DFT results

The recoil ejection of HfCl2 from the surface of hydroxylated monoclinic HfO2(-111) surface (terminal OH 2.3 nm⁻², bridging OH 2.3 nm⁻²) after OH-to-Cl substitution of 3.1 nm⁻² (Hf at z_top − 1.83 Å (z_top = highest atom), HfCl2 kicked as one unit along the outward normal with its shared ligands, bonded to the surface via 5 Hf-O and 3 Cl-Hf, A = 1.31 nm², T = 0 K, 18.42 eV recoil, single trajectory, fragment = kicked atoms + ligands that went with them − any that came off) was studied in r2SCAN molecular dynamics, where its elevation gain of the departing fragment at 152.8 fs equals 3.51 angstrom, its elevation gain of the departing fragment at 203.8 fs equals 4.00 angstrom and its elevation gain of the departing fragment at 268.3 fs equals 4.51 angstrom.